Simulation summary

HSE06 gives Cd4ZnHgTe6 in P1, triclinic an energy of mixing from Cd2HgTe3 and Cd2ZnTe3 in the Cc structure of 1.979 meV/atom.